First-principles data

We ran r²SCAN+rVV10 on ZnBe3Te4 in P63mc and found that its bulk modulus K is 58 GPa.